First-principles data

AlB3P4 (space group #115), neutral vacancy on the phosphorus sublattice (next to 2 B), 32 atoms/cell | HSE06 | theoretical widest band gap in the vicinity of the Fermi level: 0.528 eV | net magnetic moment of the simulation cell (spin only): 1 μB | largest single-site spin moment (m_max): 0.114 μB
aluminum antimonide (AlSb) (space group #156), tin dopant on an antimony site, biaxial ε_∥ = -0.75% on (0001), doping level 1/18 | PW91 | theoretical widest band gap in the vicinity of the Fermi level: 1.075 eV | theoretical electronic gap between occupied and empty levels: 0.000 eV; vs expt.: undoped AlSb (phase not stated): band gap = 1.65 eV (77 K, indirect)
intermetallic W2Mo (space group #139), (001) facet, thickness t = 4.7 Å | WC (remark: doubtful: it includes the strain energy of another functional's geometry) | surface energy: 4.46 J m-2
La2NCl3 (space group Ibam), neutral Cl-on-N antisite, 24-atom cell, from the pure elements | PBEsol+D3 (remark: doubtful: it includes the strain energy of another functional's geometry) | energy of formation: 2.33 eV